Compound	Space group	Case	Method	Remark	Result	experiment
Pb3ZrHf2O9	Cm	-	GGA-PBEsol	-	calculated band gap 2.98 eV	-
TiSi$_3$O$_8$	No. 65	neutral v$_{O}$ (site 3 of 3), supercell of 24 atoms	GGA-PBEsol	-	mean outward shift of the defect site's first shell of neighbours 0.032 Å; largest shift of a host atom 0.109 Å	-
ordered Ge$_{0.625}$Si$_{0.375}$	No. 160	neutral Si$_{i}$, Si-rich environment, 32 atoms per supercell	PW91	doubtful: it includes the strain energy of another functional's geometry	formation energy 3.71 eV	-
Bi$_2$Sb$_4$Se$_2$Te$_7$	No. 8	I$_{Te}$ (site 6 of 7), 14.3% I-doped	GGA-PBEsol	-	lattice constant a 23.00 Å; lattice constant b 4.235 Å; lattice constant c 10.18 Å; mean distance from the doped site to its 3 nearest neighbours 3.249 Å; change in volume per atom 2.684 %	-
millerite (nickel monosulfide)	No. 160	Cu$_{Ni}$, 16.7% Cu-doped	GGA-PBE	-	density of states within about 0.4 eV of the Fermi level 0.582 states/eV per atom	-
ZnCu$_2$	No. 12	-	PET-MAD-S 1.6 (machine-learned potential)	-	volume 12.2 Å³/atom	-
ordered KTa$_{0.5}$Nb$_{0.5}$O$_3$	No. 38	-	WC	-	calculated widest gap near the Fermi level 1.678 eV; calculated gap between filled and empty levels 1.678 eV	KTa0.5Nb0.5O3 (alloy): band gap 3.6 eV
ZrTi2N3	P2/m	neutral Ti vacancy (site 3 of 3), 24-atom cell	GGA-PBEsol	-	mean outward shift of the defect site's first shell of neighbours 0.070 Å; largest shift of a host atom 0.103 Å	-